Simulation summary

monoclinic IGZO (space group P2/m), oxygen divacancy (v_O–v_O), Ga and Zn ordered in rows, charge +1, spin 1/2, on the O site with 3 In and 1 Zn at a mean 2.12 Å and the O site with 3 In and 1 Zn at a mean 2.12 Å, about C2h symmetry, nucleus: Ga with 5 O at 1.88 to 2.15 Å, 3.62 Å from the atom with the most spin, mean of 4 alike; r2SCAN on HSE06 geometries (remark: this charge is never the stable one; the isotropic part lacks core polarization; in a test radical the isotropic part was over 25% off the all-electron value); ⁶⁹Ga isotropic hyperfine coupling: 22.1 MHz; ⁶⁹Ga anisotropic hyperfine parameter b (A∥ = a + 2b): 0.13 MHz
MgZnO₂ in space group Pmc2₁ with 3.12% Zr substitution on the Mg sublattice, 6.6×10²⁰ cm⁻³, ordered alloy, neutral dopants in a periodic supercell, undoped r2SCAN lattice parameters, without SOC; DFT-r2SCAN (remark: the same calculation in HSE06 missed its lab check); conductivity effective mass along a for the undoped host with rigid bands filled to the same electron concentration: 0.496 m_e; rigid-band optical effective mass of the undoped host along the b axis at the same electron density: 0.516 m_e; optical effective mass along the c axis (undoped host, rigid bands, same electron concentration): 0.505 m_e
MgAl2O4 spinel (space group Fd-3m), Y on Al's site, in the growth that favours it most, with chemical potentials relative to the elements of -1.54 eV for Y and -0.12 eV for Al; r2SCAN with HSE06 band edges + a polaron self-interaction correction (remark: not converged with the cell's size; not checked against measurements); E_f(q = +1, E_F = E_VBM): 1.42 eV
cleavage of the Si–Si bond in the Si cluster model Si(SiH₃)(OH)₂-SiH₃ by aqueous F⁻, no added explicit waters, c(etchant) = 1 mol dm⁻³, via an associative pathway; ωB97M-V/C-PCM//B3LYP-D4 (remark: this method missed its lab check; with so few waters the separated reactants lie too high, so the etchant seems too reactive); Gibbs free energy of the product complex relative to the separated reactants at 25 °C: -130.6 kJ mol⁻¹
BN (space group F-43m), C on N's site next to Si on B's site, charge +1, spin 1/2, about C3v symmetry; DD-PBE0 on HSE06 geometries (remark: probably depends on the cell's size); total net spin on boron atoms: 0.03 electrons; total net spin on carbon atoms: 0.25 electrons; total net spin on nitrogen atoms: 0.66 electrons; total net spin on silicon atoms: 0.06 electrons
vitreous La₂O₃, reaction La-O + H2 → La-H + H-O of one molecule with one La-O bond, bond selected as typical, La–O distance 2.41 Å, first shell of 7 O for the attacked La and 3 La for the leaving O, La–O–La angles involving the bond 104°, 122°; transition-state theory on r2SCAN+rVV10 (remark: not checked against measurements; a learned potential made the glass; other bonds change too; the attacked bond doesn't fully break; the product is barely a minimum; no tunnelling or back reaction); base-10 logarithm of the ZPE-inclusive rate prefactor in s⁻¹ at 25 °C: 14.2; base-10 logarithm of the ZPE-inclusive rate prefactor in s⁻¹ at 400 °C: 13.4; base-10 logarithm of the ZPE-inclusive rate prefactor in s⁻¹ at 900 °C: 13.2
clean Ge(100)-p(2×2) with buckled dimers, O atom (bonded to O, and to Ge of the surface; one of 2 alike) of intact adsorbed O3, coverage 0.78 × 10¹⁴ cm⁻²; r2SCAN on r2SCAN+rVV10 geometries (remark: at best metastable, as a reacted form is lower; less sure, as electrons probably drifted into a level that the hole pulls down); Bader charge of O with the core hole (hole charge included): -0.35 e; Bader electrons gained by the adsorbate upon core-hole creation (overestimates the charge transfer): 0.50
alpha-quartz silica, fluorine–zirconium complex (F_O–Zr_Si), charge 0, spin 1/2, about C1 symmetry, nucleus: Si with 4 O at 1.61 to 1.62 Å, 4.83 Å from the atom with the most spin; DD-PBE0 on HSE06 geometries (remark: this charge is never the stable one; the isotropic part lacks core polarization); Si-29 contact hyperfine constant: -33.1 MHz; A_dip(²⁹Si) (A∥ = A_iso + 2A_dip): -1.86 MHz
Hf–N bond cleavage in Hf(OH)₃-NHHf(OH)₃ (a cluster model of an oxidized hafnium nitride surface) by OH⁻ in aqueous solution, 3 more waters included explicitly, 1 mol dm⁻³ etchant, proceeds by hydrolysis; r2SCAN-D4/SMD//B3LYP-D4 (remark: this method missed its lab check; includes the metal's uptake of water; the metal may hold too few waters; forms with a further bridge, which can be much lower, were left out); free energy of the pre-reaction complex with respect to the isolated reactants at 25 °C: -196.5 kJ mol⁻¹; transition-state Gibbs energy with respect to the separated reactants (Hf–N scission, 25 °C): -144.8 kJ mol⁻¹; Gibbs free energy of the product complex relative to the separated reactants at 25 °C: -227.8 kJ mol⁻¹
chlorinated monoclinic HfO2(-111), with 9.2 Cl per nm², reaction Hf(CF3COO)3* + Cl* + CF3COOH(g) → Hf(CF3COO)4* + HCl(g) at a top Hf atom (originally bonded to 4 O and 3 Cl), 1.31 nm² cell; ωB97M-V//r2SCAN+rVV10 (remark: not checked against measurements; includes the strain of a crowded layer; may include a rearrangement of the surface); ligand-uptake reaction energy: -0.20 eV
HfSiO4 (space group I41/amd), Cu on Hf's site, charge 0, spin 3/2, about Cs symmetry, nucleus: O with 1 Si at 1.67 Å and 1 Hf at 2.15 Å, 2.88 Å from the atom with the most spin; DFT-HSE06 (remark: a lower, rearranged state exists; the ground state is unsure); a_iso(¹⁷O): -16.9 MHz; uniaxial hyperfine constant b of the oxygen-17 nucleus (A∥ = a + 2b): -39.2 MHz; e²qQ/h for ¹⁷O: -12.9 MHz; EFG asymmetry parameter η: 0.67; Voronoi spin population of the atom: 0.746 electrons; PAW-sphere s spin population of the atom: 0.012 electrons
H out-diffusion at Si-terminated TaSi₂(101̄2), weakest-bound H, 9.8/nm² coverage (10 per cell), rest still adsorbed on the surface, transfer from the most stable site 0–2.15 Å deep up to the most stable surface site, no tunneling correction; BEEF-vdW + harmonic transition-state theory on rescaled rev-vdW-DF2 geometries and vibrations (remark: not checked against measurements; metastable, as a structure with another adatom moved lies lower); lg(k/s⁻¹) at 200 °C: 11.1; lg(k/s⁻¹) at 300 °C: 11.4; lg(k/s⁻¹) at 400 °C: 11.7
neutral hydrolysis of the Ta–N bond of TaO(OH)₂-NHTaO(OH)₂ (a model cluster for the oxidized tantalum nitride surface) in water, hydrolytic cleavage in neat water with 3 additional explicit waters; PBE0-D3(BJ)/SMD//B3LYP-D4 (remark: this method missed its lab check; includes the metal's uptake of water; the metal may hold too few waters; forms with a further bridge, which can be much lower, were left out); transition-state Gibbs energy with respect to the separated reactants (Ta–N scission, 25 °C): -56.7 kJ mol⁻¹; Gibbs free energy of the product complex relative to the separated reactants at 25 °C: -144.2 kJ mol⁻¹
gaseous LaH(NMe2)2, name: bis(dimethylamido)hydridolanthanum; ωB97M-V without VV10//ωB97X-D3(BJ) (remark: not checked against measurements); electronic contribution to the mean static polarizability: 19.2 Å³
zinc-blende gallium arsenide (space group F4̄3m), gallium-site tantalum (Ta_Ga), total magnetic moment 0 μB for q = +2 and 1 μB for q = +1; DFT-HSE06; ΔQ in the one-dimensional configuration coordinate diagram (+2/+1): 1.37 amu^½ Å; max. atomic displacement, +2/+1: 0.04 Å
rutile magnesium fluoride, magnesium-site vanadium; DFT-r2SCAN; nearest-neighbour distance d_NN of V (neighbour: F), charge +1: 1.94 Å; Δr(V) from the lattice site, q = +1: 0.00 Å; nearest-neighbour distance d_NN of V (neighbour: F), charge 0: 2.06 Å; Δr(V) from the lattice site, q = 0: 0.00 Å
2×2 In adatom structure of clean InN(0001), neutral Y atom on In's site, 1.30 nm² surface cell; r2SCAN+rVV10; mean length of the Y atom's bonds to the host (in an adatom's place): 2.68 Å; mean length of the Y atom's bonds to the host (in the top atomic layer (a site that bears an adatom)): 2.48 Å; mean bond length of Y to its host neighbors at a threefold site in the outermost layer: 2.22 Å; average bond length between Y in the third atomic layer and its host neighbors: 2.22 Å
cubic yttrium oxide, hafnium–nitrogen complex (Hf_Y–N_O), charge +1, spin 1/2, on the Y site with 6 O at a mean 2.28 Å, about C1 symmetry, nucleus: Y with 5 O at 2.21 to 2.31 Å and 1 N at 2.50 Å, 2.5 Å from the atom with the most spin; r2SCAN on HSE06 geometries; Voronoi spin population of the atom: 0.028 electrons
copper (space group Fm3̄m), ordered alloy with Cr substituting for 1 of 16 Cu atoms, neutral Im-3m Cu₁₅Cr cell, [110] uniaxial tensile loading, all other stresses relaxed to zero; DFT-r2SCAN; lateral strain ε_lat parallel to [001] at 8.8% axial extension: -8.7 %; lateral strain ε_lat parallel to [001] at 10% axial extension: -10.5 %
the reaction SiBrCH3* → CH3* + SiBr* on Si-terminated ZrSi2(021) (axes c < a < b); rev-vdW-DF2 (remark: not checked against measurements); ΔE_rxn (species adsorbed separately): -0.56 eV
ordered Hf₀.₅Zr₀.₅O₂ (space group Pc), aluminum–nitrogen complex (Al_Hf–N_O), polar orthorhombic phase, Hf and Zr in alternate (001) planes, charge -1, spin 1/2, on the O site with 2 Hf and 1 Zr at a mean 2.11 Å, about C1 symmetry, nucleus: O with 2 Zr at 2.04 to 2.14 Å and 1 Hf at 2.13 Å, 2.89 Å from the atom with the most spin; PBEsol on HSE06 geometries (remark: this charge is never the stable one); a_iso(¹⁷O): -7.20 MHz; uniaxial hyperfine constant b of the oxygen-17 nucleus (A∥ = a + 2b): -3.82 MHz; e²qQ/h for ¹⁷O: 1.55 MHz; Voronoi spin population of the atom: 0.023 electrons
monoclinic ZrO2 (space group P21/c), Ca on Zr's site next to F on O's site, charge 0, spin 1/2, on the O site with 3 Zr at a mean 2.09 Å, about C1 symmetry, nucleus: O with 2 Zr at 2.06 to 2.14 Å, 1 O at 2.13 Å and 1 Ca at 2.36 Å, with the most spin; DFT-HSE06 (remark: this charge is never the stable one); atomic p spin population ρ_p (PAW sphere): 0.518 electrons
reaction Mo(acac)3* → Mo(CH₃C(O)CC(CH₃)O)(acac)2* + H* on Mo(110) predosed with 4.6 CH₃ per nm², 1.75 nm² cell, acac: acetylacetonate; r2SCAN+rVV10//rev-vdW-DF2 (remark: the same calculation in rev-vdW-DF2 missed its lab check on clean surfaces' barriers); intrinsic activation energy of the surface step, from the adsorbed reactant: 0.62 eV; transition-state destabilization relative to the clean surface, both energies referenced to the gas (positive = less stable): 3.50 eV
wurtzite AlN (space group P63mc), Mo on Al's site, charge +2, spin 1/2, about Cs symmetry; DD-PBE0 on HSE06 geometries; total net spin on aluminum atoms: 0.07 electrons; total net spin on molybdenum atoms: 0.76 electrons; total net spin on nitrogen atoms: 0.17 electrons
amorphous In-Zn oxide (In:Zn = 1:5), Zn atom (neighbours O at 1.94, 1.97, 1.97 and 1.99 Å; nearest metal Zn at 2.76 Å; 2.33 Å from the defect) at interstitial H (charge +1; as a hydroxyl; nearest metals Zn at 2.3 Å, Zn at 2.3 Å, Zn at 2.6 Å, Zn at 2.6 Å and Zn at 2.7 Å); DFT-r2SCAN (remark: not checked against measurements; a learned potential made the glass; without the cell's charged background, about 0.2 eV higher per unit of positive charge; with the core hole its sign may differ); initial-state Zn 1s core-level binding energy shift relative to the Zn average in the defect-free film: -0.27 eV; Zn 1s binding energy shift without final-state effects, relative to the same atom in the absence of the defect: -0.17 eV
acid hydrolysis of the Si–O bond in the SiO₂ cluster model Si(OH)F₂-OSiH₃ by aqueous H₃O⁺, explicit solvation +1 H₂O, etchant 1 mol·L⁻¹, associative alternative to the lowest path located; PBE0-D3(BJ)/SMD//B3LYP-D4 (remark: this method missed its lab check; with so few waters the barrier may be far off); maximum Gibbs energy rise from the reactants or any minimum to a later transition state at 25 °C: 107.8 kJ mol⁻¹
the Σ7 (21-30)[0001] symmetric tilt grain boundary in hcp Ru, pulled along its normal at 0 K with the lateral lattice held, 54-site bicrystal 4.3 Å across at its narrowest with boundaries 12 Å apart, 450 eV cutoff; RPBE (remark: not checked against measurements; usually a few % past an instability); ideal tensile strength (maximum normal stress): 26.8 GPa
porous organosilicate glass (SiCOH) with a CH3:Si ratio of 2:3 (Si₂₇C₁₈O₄₅H₅₄ model), reaction Si-O + H2S → Si-SH + H-O of one molecule with one Si-O bond, for the bond with the lowest-energy transition state found; PBE0-D3(BJ) on r2SCAN+rVV10 geometries (remark: barely checked against measurements; the glass is a bond-switching model; probably about 0.2 eV too low, to judge by coupled cluster on molecules); barrier height from the molecule's lowest-energy configuration adjacent to the bond: 1.81 eV
amorphous In-Ga mixed oxide with a molar In-to-Ga ratio of 1:5, O atom (bonded to 3 Ga at 1.86 to 1.88 Å) (the highest in coupling of 3 such), no defects, quench #4; r2SCAN with semicore states (remark: such values missed their lab check; a learned potential made the glass); ¹⁷O quadrupolar coupling constant C_Q: 6.70 MHz
aqueous cleavage of the Si-H bond of Si-H at a corner of a ten-atom cage cut from silicon and capped with H, as on a (111) face (a cluster model of silicon) by NH2O⁻, explicit solvation by 3 further H2O, 1 mol dm⁻³ etchant, by an associative mechanism; B3LYP-D4/C-PCM (remark: this method missed its lab check); Gibbs free energy increase at 25 °C between the two points that define the ωB97M-V barrier: 116.7 kJ mol⁻¹
trigonal tantalum hemicarbide (space group P3̄m1), germanium diffusion via vacancies, replacing tantalum, with a tantalum-site vacancy as its partner; optB86b-vdW on r2SCAN geometries (remark: not checked against measurements); solute–vacancy binding enthalpy at 0 K (positive when the pair is bound): 1.52 eV
reaction Ni(EtCp)2(g) → Ni(s) + 2 cyclo[C(CHCH3)CHCHCHCH](g) + H2(g); RPBE//rev-vdW-DF2 (remark: this method missed its lab check, putting depositions too far uphill); electronic reaction energy ΔE_r: 1.06 eV; reaction free energy at 200 °C with each gas at 1 bar: -0.63 eV; reaction free energy at 300 °C with each gas at 1 bar: -0.93 eV; reaction free energy at 400 °C with each gas at 1 bar: -1.22 eV